Simulation summary

- bare α-Al2O3(0001), surface Al atom (bonded to 5 O; 0.7 Å below the adsorbate-free surface's top heavy atom) beside reacted AlEt3 (split into C2H5Al (on O) and 2 × C2H5 (on Al)), coverage 0.73 per nm²: HSE06 ΔSCF on r²SCAN+rVV10 geometries (remark: its lab check passed, but had no case like this; its calibration, in a metal, may not carry over; other products may be lower) EB(Al 2p3/2) (adsorbate-free surface E_vac = 0, calibrated to one experimental line) 78.59 eV